DFT results

With r2SCAN+rVV10, we obtain for HgSi2O4 (P6/mmm) a cell volume per atom of 15.3 A^3/atom.

With HSE06, we obtain for NbYN2I2 (C2/m) a computed band gap of 2.70 eV.

With r²SCAN, we obtain for Os2Re5B4 (R-3m) a formation enthalpy of -0.04 eV atom⁻¹.

With PBE, we obtain for FeVSb (F-43m) a magnetic moment of 0.00 μB per atom.